Calculated properties

* Y4AsSe3 (Cmmm), neutral native Se interstitial (Se_i), 32-atom cell: WC density of states within about 0.4 eV of the Fermi energy 0.373 states/eV per atom
* Mo2La2O7 (I4_1/amd), S atom occupying an O lattice site (S_O) (next to 4 La), 1 in 28: hybrid DFT (HSE06) (remark: doubtful: the cells may differ in a second way, such as a distortion that only some of them made, so their differences needn't come from the stated change) density of states within about 0.4 eV of the Fermi energy 0.125 states/eV per atom, largest on-site spin moment 1.398 μB